crystal & symmetry & system & method & Fermi-level DOS per atom [states/(eV atom)] \\
\hline
Mo & Im-3m & free-standing 1.12 nm thick (110) film, 5 atomic layers & RPBE on rescaled r2SCAN geometries & 0.755 \\